Computed values

formula & symmetry & case & theory & remark & result \\
\hline
ZrNi2Si2 & I4/mmm & - & HSE06 & - & D(E) averaged from about 0.4 eV below to about 0.4 eV above E$_F$ 0.386 states/eV per atom \\
RhZnSn & F-43m & (110) surface, 10.7 Å film & LDA & - & work function φ 4.67 eV \\
Ga$_3$SiCP$_2$N & Pm, No. 6 & - & PBEsol & doubtful & m$_e$* 0.19 m_0 \\
K2HOBr & P21/m & (100) surface, 19.0 Å film & SG4 & - & specific surface energy 0.16 J/m² \\